First-principles data

DFT-r2SCAN gives double perovskite Ba₂ScNbO₆ (Fm3̄m) a heat of formation of -3.4 eV/atom.
DFT-r2SCAN gives CsAuSi (Immm) a heat of formation of -0.2 eV/atom.
DFT-r2SCAN gives Ru₃RhB₆ (P3m1) a heat of formation of -0.3 eV/atom.
r2SCAN+rVV10 gives delafossite CuTaN2 (R-3m) a heat of formation of -0.7 eV/atom.
Measurements on BaS (Fm-3m) find a formation enthalpy of -460 kJ/mol (298 K). vdW-DF-cx gives NaCl-type barium sulfide a heat of formation of -2.2 eV/atom.
r2SCAN+rVV10 predicts that Sn₂TeBr₂ (P3̄m1) has a heat of formation of -0.6 eV/atom.
r2SCAN+U gives NaCoF3 (Pnma) a heat of formation of -2.6 eV/atom.
r2SCAN+D4 gives Ge₂Br (P3̄m1) a heat of formation of -0.3 eV/atom.